Computed values

Task: estimate the WC result for Y4N2STeSe (Cm).
Answer: E_f -1.87 eV/atom

Task: estimate the r2SCAN meta-GGA result for a SnNiRhLaAs(100) slab (P4/nmm) (6.4 Å film) (remark: doubtful: the cell's symmetry or starting geometry may have kept it from a lower structure).
Answer: surface energy σ 1.11 J/m²

Task: estimate the vdW-DF-cx result for a Zn5TiZr4(101) slab (P4/mmm) (12.7 Å film) (remark: doubtful: it includes the strain energy of another functional's geometry).
Answer: surface energy σ 2.38 J/m²

Q: What does r2SCAN+rVV10 give for a neutral Li interstitial defect (Li_{i}) in TcAg2I6 (R-3) (36-atom cell)?
A: The maximum atomic displacement in the host lattice is 0.240 Å.

Q: What does HSE06 hybrid DFT give for LaZnC (C2/m)?
A: The density of states N(E) averaged over approximately EF ± 0.4 eV is 0.568 states/eV per atom.

Q: What does HLE17 give for a sheet of Sr2SnI6 (C2/m) (1 layer)?
A: The electron affinity (EA) is 4.51 eV.

Q: What does DFT (PBEsol) give for RbLiWO4 (I-4) (remark: doubtful)?
A: The harmonic mean of the directional hole effective masses is 4.460 m_0.

Task: estimate the PET-OMat-S (machine-learned potential) result for CoRu5Ta4 (C2/m).
Answer: cell volume per atom 15.3 Å3/atom

Q: What does DFT (PBEsol) give for a NiSiP2(11-20) slab (P3m1) (6.9 Å film)?
A: The electron work function is 5.04 eV.

Task: estimate the r2SCAN meta-GGA result for a Li atom occupying a Cu lattice site (LiCu) (site 2 of 4) in Cu4Pd (P42/m) (1 in 32).
Answer: density of states N(E) averaged over approximately EF ± 0.4 eV 0.295 states/eV per atom

Task: estimate the DFT (PBEsol) result for the (110) surface of Ti4MnCo5 (P4/mmm) (8.3 Å film).
Answer: density of states N(E) averaged over approximately EF ± 0.2 eV 0.705 states/eV per atom, spin polarization around the Fermi energy 8.67 % and largest local spin magnetic moment μ_spin 3.372 μ_B

Q: What does DFT (PBEsol) give for a neutral As self-interstitial (As_{i}) in Ga5InAs5Sb (Pm) (24-atom cell)?
A: The theoretical ε(lowest unoccupied) − ε(highest occupied) is 0.000 eV.

Q: What does HSE06+BSE give for an isolated sheet of NbSe2Cl2 (P-1) (1 layer)?
A: The binding energy of the lowest Q = 0 exciton is 1.186 eV and the lowest dipole-allowed exciton energy is 1.520 eV.

Q: What does HSE06 hybrid DFT give for B substituting for C (site 4 of 8) in Hf5Ti3C8 (Cm) (1 in 24)?
A: The density of states N(E) averaged over approximately EF ± 0.4 eV is 0.124 states/eV per atom.

Task: estimate the r2SCAN meta-GGA result for a Si atom occupying a Ga lattice site (SiGa) in GaAu (Pnma) (25% Si).
Answer: density of states N(E) averaged over approximately EF ± 0.4 eV 0.270 states/eV per atom

Q: What does HSE06 hybrid DFT give for a neutral Li vacancy in KLi2F3 (I4/mmm) (54-atom cell, from the pure elements) (remark: doubtful: it includes the strain energy of another functional's geometry)?
A: The formation enthalpy is 7.61 eV.

Q: What does r2SCAN meta-GGA give for an Au atom occupying a Mg lattice site (AuMg) (site 2 of 2) in Zn3CdMg2Te6 (P1) (1 in 4)?
A: The substitution energy is 2.66 eV.

Q: What does MACE-MPA-0 (machine-learned potential) give for an As atom occupying an O lattice site (AsO) (site 2 of 3) in Ruddlesden–Popper Ti2Sr3O7 (I4/mmm) (1 in 14)?
A: The substitution energy is 5.61 eV.

Q: What does DFT-LDA give for the (110) surface of Rb2HgO2 (I4/mmm) (5.8 Å film) (remark: doubtful: it includes the strain energy of another functional's geometry)?
A: The surface energy σ is 0.25 J/m².

Q: What does r2SCAN meta-GGA give for an As atom occupying a Ge lattice site (AsGe) (next to 2 Ge, 2 Ni and 4 Pd) in NiPd3Ge4 (Pm) (1 in 16)?
A: The substitution energy is 0.23 eV.

Task: estimate the DFT (PBEsol) result for an In atom occupying a Pd lattice site (InPd) in Pd2Ti (I4/mmm) (1 in 18).
Answer: substitution energy -0.18 eV

Task: estimate the EV93 result for a Zn3HgS3Te(11-20) slab (P3m1) (10.0 Å film).
Answer: electron affinity (EA) 3.55 eV

Task: estimate the rev-vdW-DF2 result for Sn2NbS4Se2 (C2/m).
Answer: density of states N(E) averaged over approximately EF ± 0.4 eV 0.316 states/eV per atom

Task: estimate the DFT (PBEsol) result for I substituting for S in Sc4PSe2S (P2/m) (1 in 4).
Answer: substitution energy 3.05 eV

Task: estimate the HSE06 hybrid DFT result for an Al3CoSc2(10-10) slab (P63/mmc) (4.5 Å film).
Answer: density of states N(E) averaged over approximately EF ± 0.2 eV 0.580 states/eV per atom

Task: estimate the BEEF-vdW result for a VTiO4(110) slab (Pmc21) (10.4 Å film).
Answer: net magnetic moment μ 0.17 μB per atom

Task: estimate the mBEEF result for NaAgN2O4 (Fdd2).
Answer: theoretical maximum gap around the Fermi energy 2.255 eV and theoretical ε(lowest unoccupied) − ε(highest occupied) 2.255 eV

Q: What does r2SCAN meta-GGA give for a Si atom occupying a P lattice site (SiP) in CdGeP2 chalcopyrite (1 in 16)?
A: The length of lattice vector a is 5.772 Å, the c lattice constant is 10.85 Å, the average nearest-neighbor distance at the 4-coordinate dopant site is 2.490 Å and the lattice volume change on a per-atom basis is 0.558 %.

Q: What does TM give for a neutral In vacancy (VIn) in InNiRh2B (P4/mmm) (30-atom cell, from the pure elements) (remark: doubtful: it includes the strain energy of another functional's geometry)?
A: The formation enthalpy is 4.50 eV.

Q: What does r2SCAN meta-GGA give for a GaFeV2(110) slab (Ama2) (7.5 Å film)?
A: The surface energy σ is 2.54 J/m².

Task: estimate the BEEF-vdW result for a Co2TaB4(001) slab (Immm) (12.4 Å film).
Answer: density of states N(E) averaged over approximately EF ± 0.2 eV 0.482 states/eV per atom

Task: estimate the HSE06 hybrid DFT result for a neutral Ga antisite on the Cr site (GaCr) in GaCrTaC (P-6m2) (32-atom cell, from the pure elements) (remark: doubtful: it includes the strain energy of another functional's geometry).
Answer: formation enthalpy 1.68 eV